DFT results

crystal; theory; remark; standard deviation over sites at the top of the valence band of the effective correlation energy U [eV]
peroxo defect of charge +2 arising from hole self-trapping in noncrystalline In-Zn oxide (In:Zn molar ratio 2:1); HSE06 (relaxed in HSE06); "a learned potential made the glass; not checked against measurements, and a related check on crystals missed"; 0.27
peroxide defect formed by hole self-trapping (charge state +2) in amorphous In-Ga-Zn-O (In:Ga:Zn = 1:1:4); HSE06 (relaxed in HSE06); "a learned potential made the glass; not checked against measurements, and a related check on crystals missed"; 0.39